Calculated properties

Crystal & Symmetry & Functional & Remark & Result \\
\hline
YFeSn$_2$ & P$\bar{1}$ & r2SCAN meta-GGA & - & ω$_p$ 1.50 eV; r.m.s. Fermi speed 2.82 ×10⁵ m/s; bulk resistivity × electron mean free path 68.6 ×10⁻¹⁶ Ω m²; minimum plasma energy ħω_p 1.17 eV; maximum Drude plasma frequency 1.89 eV; product of bulk resistivity and mean free path (ρ$_{0λ}$) along the optimal axis 47.5 ×10⁻¹⁶ Ω m² \\
Rb$_2$UBrCl$_6$ & P1 & r2SCAN+U & - & m$_e$* 20.00 m_0 \\
UFr$_{3}$Br$_{6}$ & No. 14 & r2SCAN+U & - & NN U–Br separation 2.92 Å; NN Fr–Br separation 3.61 Å \\
La$_4$AsTeSe$_2$ & P2/m & r2SCAN+rVV10 & metallic, and in good metals electrons carry most of the heat & Pugh's ductility index (B/G) 1.88; longitudinal speed of sound 4.32 km s⁻¹; transverse sound velocity 2.41 km s⁻¹; average sound speed v$_{avg}$ 2.68 km s⁻¹; Debye characteristic temperature 257 K; minimum lattice thermal conductivity κ$_{min}$ 0.53 W/m·K \\
C$_{11}$H$_{11}$F$_3$O$_4$ & C2 & r2SCAN+rVV10 & - & formation energy relative to the convex hull 300 meV/atom; energy of cohesion 4.81 eV/atom; ρ 1.75 g cm⁻³ \\
CaCu$_4$Si$_2$ & I4/mcm & r2SCAN meta-GGA & - & mean Bader effective charge Q$_B$ of Ca 1.38 e; mean Bader effective charge Q$_B$ of Cu -0.23 e; mean Bader effective charge Q$_B$ of Si -0.23 e \\
C$_{13}$H$_{12}$Br$_2$N$_2$OZn & P$\bar{1}$ & r2SCAN+rVV10 & - & N 2p PDOS per atom integrated over occupied states 3.1; occupied N 2p band centre relative to the VBM -5.60 eV; H 1s PDOS per atom integrated over occupied states 0.7; occupied H 1s band centre relative to the VBM -5.59 eV; Zn 3d PDOS per atom integrated over occupied states 10; occupied Zn 3d band centre relative to the VBM -5.05 eV \\
Ca$_4$Ni$_3$C$_4$N & C2/m & r2SCAN meta-GGA & - & mean Bader effective charge Q$_B$ of Ca 1.43 e; mean Bader effective charge Q$_B$ of Ni -0.15 e; mean Bader effective charge Q$_B$ of C -0.95 e; mean Bader effective charge Q$_B$ of N -1.45 e \\
Ni$_3$Sn$_2$ & R$\bar{3}$m & r2SCAN meta-GGA & - & ω$_p$ 2.67 eV; r.m.s. Fermi speed 2.78 ×10⁵ m/s; bulk resistivity × electron mean free path 20.6 ×10⁻¹⁶ Ω m²; minimum plasma energy ħω_p 2.57 eV; maximum Drude plasma frequency 2.86 eV; product of bulk resistivity and mean free path (ρ$_{0λ}$) along the optimal axis 18.9 ×10⁻¹⁶ Ω m² \\
stage-1 caesium graphite & - & r2SCAN meta-GGA & - & closest C–C contact distance 1.43 Å; NN Cs–C separation 3.32 Å \\
Hg$_2$PuCl$_8$ & P$\bar{1}$ & r2SCAN+rVV10 & - & saturation magnetisation μ_0M_s 0.15 T \\
Cu$_5$Au$_5$Al$_2$ & C2/m & r2SCAN meta-GGA & - & stiffness coefficient c$_{46}$ 1.7 GPa \\